DFT results

Compound, Space group, System, Method, Remark, Result
gas-phase proton-transfer reaction RuO(OH)2F2 + H2O → RuO(OH)3F + HF, -, -, ωB97M-V//ωB97X-D3(BJ), this method missed its lab check on activation energies, "ΔH‡ (298 K, singlet path, vs. separated reactants) 19.9 kJ/mol"
"aluminum- and molybdenum-codoped HfO2, space group Pbcn (No. 60), cation-site fractions 6.25% Al and 3.12% Mo", -, "zero pressure, one Hf29Al2MoO64 SQS", PBEsol, not checked against measurements, "energy difference from the polar Pca2_1 phase, E − E(Pca2_1) 28.5 meV per formula unit"
zinc-blende InP, -, "Pt replacing In (PtIn), charge +1, spin 1, about Cs symmetry, nucleus: Pt with 4 P at 2.32 to 2.36 Å, part of the defect and with the most spin", HSE06, "transition-metal guests' couplings missed their lab check; the ground state is unsure; the orbital term is left out, and may be large", b(¹⁹⁵Pt) (A∥ = a_iso + 2b) -94.6 MHz
the aqueous cleavage of the Si-C bond of Si(CH3)(OH)2-CH3 (a cluster model of a low-k organosilicate) by HF, -, "3 further explicit waters, etchant at 1 mol/L, dissociative path", ωB97M-V/C-PCM//B3LYP-D4, this method missed its lab check, "Gibbs energy change ΔG for forming the prereaction complex from the separated reactants at 25 °C 19.8 kJ/mol; Gibbs energy of the first transition state relative to the separated reactants (Si-C breaks and 3 H transfers, 25 °C) 168.7 kJ/mol; Gibbs free energy of the intermediate (bond cleaved, nothing in its place) relative to the separated reactants at 25 °C 116.0 kJ/mol; G_rel of the product complex (25 °C, reference: infinitely separated reactants) -99.3 kJ/mol"
amorphous In-Zn oxide (In:Zn = 1:3), -, "In atom (bonded to 6 O; 3.78 Å from the defect) at an O vacancy (charge +2; the missing O was bonded to 1 In and 3 Zn; nearest metals Zn at 2.2 Å, Zn at 2.4 Å, Zn at 2.4 Å, In at 2.6 Å and Zn at 3.1 Å)", LAK on r²SCAN geometries, "such values missed their lab check, which had only other elements; a learned potential made the glass", ¹¹⁵In quadrupole coupling C_Q (eQV_zz/h) 205 MHz
all-amorphous ZrO2-on-Al2O3 stack, -, Zr atom (bonded to 1 H at 1.97 Å and 6 O at 2.04 to 2.25 Å; bonded to the added H; 2.9 Å into the amorphous ZrO2 from the interface) at interstitial H (charge -1; 2.0 Å into the amorphous ZrO2 from the interface) in a stack, HSE06 ΔSCF, atoms' shifts narrowly missed their lab check; one small model of the interface, zirconium 3d binding energy minus its average over the interior of the amorphous ZrO2 lacking the defect -0.54 eV
one Pb atom on a substrate-free 1H-MoTe2 single layer with an isolated Te vacancy in the upper atomic plane of Te, -, -, RPBE on r²SCAN+rVV10 geometries, not checked against measurements; assumes that the spin changes freely, "energy barrier for penetration through the sheet from above, measured from the landing site 3.74 eV; through-sheet diffusion barrier from below, starting at the landing site 1.76 eV"
adsorbed C2H2 on Al-terminated NiAl(100), -, -, RPBE//rev-vdW-DF2, the same calculation in rev-vdW-DF2 missed its lab check, E_ads (negative if bound) -2.53 eV; reaction energy of formation from gaseous CH4 and gaseous H2 2.00 eV
CH3 adsorbed on Al-terminated γ-TiAl(110) precovered with 15.3 Al per nm², -, 1.37 nm² of surface per periodic cell, r²SCAN+rVV10//rev-vdW-DF2, the same calculation in rev-vdW-DF2 missed its lab check on clean surfaces; the slab's lower magnetic state isn't used, E_ads (negative if bound) -2.62 eV; change in E_ads with respect to the pristine surface (positive = less strongly bound) -0.93 eV
aqueous oxidation of the Si-Si bond of Si(NH2)3-SiH3 (a cluster model of silicon-rich nitride) by peracetic acid, -, "3 extra explicit H2O, [etchant] = 1 M, multistep oxidation pathway", PBE0-D3(BJ)/SMD//B3LYP-D4, this method missed its lab check, "Gibbs energy change ΔG for forming the prereaction complex from the separated reactants at 25 °C 6.2 kJ/mol; free energy of the Si–O bond-forming transition state TS1 relative to the isolated reactants at 25 °C 34.3 kJ/mol; Gibbs free energy change for forming the intermediate adduct from the separated reactants at 25 °C -22.4 kJ/mol; ΔG of the second saddle point relative to separated reactants, 2 new Si-O bonds, Si-Si and O-O bond rupture, 25 °C -8.1 kJ/mol; G_rel of the product complex (25 °C, reference: infinitely separated reactants) -581.2 kJ/mol"
CH3CH2I(ads) → CH3CHI(ads) + H(ads) on Ir(111) with 1.9 nm⁻² of preadsorbed hexafluoroacetylacetonate, -, "1.61 nm² cell, hfac: hexafluoroacetylacetonate", harmonic transition-state theory on RPBE//rev-vdW-DF2, any barrier to entering the layer is left out, "log10(sr) at 300 °C, with sr the reactive sticking coefficient without blocking by the layer -17.7"
bulk Fe, Im-3m, etch reaction Fe(s) + 2 HCl(g) + 2 NH3(g) → FeCl2(NH3)2(g) + H2(g), r²SCAN+rVV10, -, overall reaction energy per atom removed -1.59 eV
Mg interstitial in a-ZrB2, -, "optimized from starting points in the largest free-volume pockets, avg. over sites", PBEsol on r²SCAN geometries, the same calculation in r2SCAN missed its lab check; a learned potential made the glass; single hops understate the barrier to diffusion, minimum migration energy for one hop 2.72 eV; solution energy at the easiest hop's saddle against bulk Mg 3.79 eV
3C-GaP, -, "Os replacing Ga (OsGa), total spin moment of 0 μB in the +1 charge state and 1 μB in the 0 charge state", DD-r²SCAN, "such barriers missed their lab check, and real ones can be far lower", "Eb (Marcus), electron capture, q = +1 1.80 eV; classical h⁺ capture barrier (CCD curve crossing, q_initial = 0) 1.13 eV; Marcus barrier for hole capture in charge state 0 0.87 eV"
amorphous oxide with a metal composition of In:Ga:Zn = 3:1:1, -, "Ga atom (bonded to 4 O; 2.55 Å from the defect) at interstitial H (charge -1; as a hydroxyl; nearest metals Ga at 2.5 Å, In at 2.6 Å, In at 2.7 Å, Zn at 2.8 Å and In at 2.8 Å)", HSE06 on r²SCAN geometries, "such values missed their lab check; a learned potential made the glass; it may ionize in a larger cell; metals trap two of the electrons, and in HSE06 such forms are almost never as stable as charge +1", ⁷¹Ga C_Q -23.4 MHz
(2×1)-reconstructed Si(100) surface with each dimer atom capped by a single H, -, "band of the bend of CH bonded to two C and Hf (the 5th highest in wavenumber of 6 such; 6 modes per cell) at the reacting site after the step Si-H* + Hf(MeCp)2Me(OMe) → Si-Hf(MeCp)2(OMe)* + CH4, cell covering 1.2 square nanometres", r²SCAN+rVV10, the product may have lower forms, "lower end of the band's harmonic frequency range 812 cm-1; harmonic wave number of the uppermost mode in the band 908 cm-1; harmonic wavenumber for polarization perpendicular to the surface 862 cm-1; IR frequency in the harmonic approximation, with the E-field along the surface 832 cm-1"
the aqueous cleavage of the Si-Ge bond of SiH(OH)2-GeH3 (a cluster model of SiGe) by HF with H3O⁺, -, "3 further explicit waters, etchant at 1 mol/L, its parts already together, associative path", LC-ωPBE-D3(BJ)/SMD//B3LYP-D4, this method missed its lab check, "Gibbs energy change ΔG for forming the prereaction complex from the separated reactants at 25 °C 25.4 kJ/mol; relative Gibbs energy of TS1 (Si-F bond forming and H transfer, 25 °C, separated reactants taken as zero) 74.9 kJ/mol; free energy of intermediate 1 (adduct) at 25 °C with respect to the separated reactants 55.1 kJ/mol; Gibbs energy of the Si–Ge cleavage transition state (TS2) at 25 °C measured from the reactants at infinite separation 97.2 kJ/mol; Gibbs free energy change at 25 °C from the separated reactants to the second intermediate, with the bond broken and a new group bonded to the central atom 79.2 kJ/mol; G_rel of the product complex (25 °C, reference: infinitely separated reactants) -85.3 kJ/mol"
amorphous oxide with a metal composition of In:Ga:Zn = 1:4:1, -, "O atom (bonded to 1 In, 1 Ga and 1 Zn; 3.15 Å from the defect) at interstitial H (charge -1; as H on metal; nearest metals Ga at 1.6 Å, Zn at 2.7 Å, Ga at 3.1 Å, Ga at 3.2 Å and Zn at 3.3 Å)", r2SCAN, such values missed their lab check; a learned potential made the glass; usually not the lowest form at this charge, electric quadrupole coupling constant C_Q of the O-17 nucleus 4.73 MHz; electric-field-gradient (EFG) asymmetry η 0.80
clean (001)-oriented monoclinic HfO2 surface, -, "surface Hf atom (bonded to 6 O, and to N of the adsorbate; 1.0 Å below the adsorbate-free surface's top heavy atom) beside intact adsorbed N2H4, at a coverage of 0.95/nm²", r²SCAN ΔSCF on r²SCAN+rVV10 geometries, "its lab check passed, but had no case like this; the surface is metastable, as it has a lower form; less sure for a transition metal in a compound", hafnium 4f7/2 core-electron binding energy shift (ΔCEBE) from the same level in the substrate 0.10 eV; initial-state component of the Hf 4f7/2 binding energy shift with respect to the substrate line -0.03 eV; screening component of the substrate-referenced hafnium 4f7/2 binding-energy shift 0.13 eV
a single W adatom on Ti(0001) under 1.5% of biaxial tension, -, -, RPBE, not checked against measurements; functionals disagree on its spin, minimum activation energy for surface diffusion by hopping 0.156 eV; activation energy for adatom exchange with a surface atom 0.781 eV
the gas-phase protolysis CrO2Cl2 + CH3OH → CrO2(CH3O)Cl + HCl, -, -, transition-state theory with Eckart tunneling on ωB97M-V//ωB97X-D3(BJ), this method missed its lab check on rates, log10 of the ratio of reaction rate to collision rate at 100 °C in the high-pressure limit -13.3; log10 of the ratio of reaction rate to collision rate at 200 °C in the high-pressure limit -11.6; log10 of the ratio of reaction rate to collision rate at 300 °C in the high-pressure limit -10.4; log10 of the ratio of reaction rate to collision rate at 400 °C in the high-pressure limit -9.6
amorphous ternary oxide containing gallium and zinc in a mole ratio of 5 to 1, -, "O atom (bonded to 3 Ga; 2.70 Å from the defect) at an O vacancy (charge +2; the missing O was bonded to 3 Ga; nearest metals Ga at 2.6 Å, Ga at 2.7 Å, Ga at 2.8 Å, Ga at 3.0 Å and Ga at 3.4 Å)", HSE06 on r²SCAN geometries, such values missed their lab check; a learned potential made the glass, electric quadrupole coupling constant C_Q of the O-17 nucleus 4.99 MHz
N3≡Ga• dangling bond near the Al2SiO5/GaN(0001) interface, -, "0.9 Å into the GaN from interface 1, the Ga face, (0001), of GaN against Al2SiO5, total charge 0, reaction: among the atoms of Ga• + H2, a step that breaks H-H and forms Ga-H", HISS, "one path at one site in one model; the end was held apart, and is no minimum; not checked against measurements", energy of the final state relative to the initial state 0.45 eV
Ni2Al3, P-3m1, "randomly distributed substitutional F on Ni sites, 15% of Ni sites, equivalent to 6.0 per 100 total lattice sites", r²SCAN on PBEsol geometries, many defects may have changed form on relaxing, Fermi-level DOS per atom 0.24 states/(eV atom)